T2-Ta5SiB2 by DFT-PBE → crystal density 14.03 g/cc, formation energy ΔEcp relative to the most competing phases -45 meV per atom, cohesive energy Ec 7.89 eV/atom, density of states at the Fermi energy 0.33 per eV per atom
Mn4As2S (space group I-4m2) by DFT-r2SCAN → maximum on-site magnetic moment 4.15 Bohr magnetons, magnetisation μ0M 0.00 T, E(lowest non-FM order) − E(FM) -392.1 meV per magnetic atom
InPt2Sr2H2 (space group C2/c), spin polarization neglected by DFT-r2SCAN → E_form -0.78 eV/atom
Tm2BaO4 (space group Fd-3m) by DFT-PBE → E_form -3.33 eV/atom
Ta2BaSe4 (space group Pmm2) by r2SCAN+rVV10 → net spin moment 0.00 μB/atom
Cu2Co3LaAs3 (space group Cmcm), spin polarization neglected by DFT-r2SCAN → V/N 15.1 Å^3/atom
InBa2AgO4 (space group P4/mmm) by DFT-r2SCAN → V/N 18.6 Å^3/atom
KTeO3 (space group Ima2) by DFT-r2SCAN → V/N 15.5 Å^3/atom
Cu2BeSiTe4 (space group I-42m) by r2SCAN+rVV10 → crystal density 5.66 g/cc, formation energy ΔEcp relative to the most competing phases 31 meV per atom, cohesive energy Ec 3.54 eV/atom
K6Mg5C8O24 (space group R-3) by r2SCAN+rVV10 → formation energy ΔEcp relative to the most competing phases 32 meV per atom, cohesive energy Ec 5.48 eV/atom
NaVSi2O6 (space group Pbcn) by r2SCAN+U → crystal density 3.50 g/cc, formation energy ΔEcp relative to the most competing phases 13 meV per atom
VPd2CuS4 (space group P-42m) by DFT-r2SCAN → V/N 21.6 Å^3/atom
YFe5PS3 (space group Pm) by DFT-r2SCAN → crystal density 5.13 g/cc, cohesive energy Ec 4.54 eV/atom, density of states at the Fermi energy 0.285 per eV per atom
Pt5K2Br12 (space group P-1) by r2SCAN+rVV10 → net spin moment 0.00 μB/atom
TlBiO2 (space group I-4m2) by DFT-PBEsol → net spin moment 0.00 μB/atom
CuKS (space group Pnma) by DFT-r2SCAN → computed min. direct gap 1.96 eV